According to ωB97M-V/SMD//B3LYP-D4, the aqueous cleavage of the Si-O bond of Si(SiH3)3-OH (a cluster model of silicon) by HF2⁻ (adduct-free direct alternative to the lowest reaction path identified, at 1 M etchant with 3 more explicit waters) (remark: this method missed its lab check) has a Gibbs energy barrier at 25 °C (largest rise from the reactants or any minimum reached first) of 58.4 kJ/mol.

According to r²SCAN-D4/SMD//B3LYP-D4, the cleavage of the Ge–Sn bond by aqueous HF2⁻ in the GeH3-SnH3 cluster model of GeSn (reactants plus 3 explicit H2O, etchant conc. 1 M, direct non-adduct route) (remark: this method missed its lab check) has a Gibbs energy barrier at 25 °C (largest rise from the reactants or any minimum reached first) of 117.0 kJ/mol and a log10 of the Eyring rate per bond in s⁻¹ (25 °C, 1 mol/L of etchant) of -7.7.